Task: estimate the PBEsol result for substitutional C in diamond-cubic Ge (tetrahedral Td configuration in the 0 charge state, lattice fixed at experimental values).
Answer: ⟨d(C–Ge)⟩ (defect C, 4 neighbors, 64-site cell, 1 k-point) 2.099 Å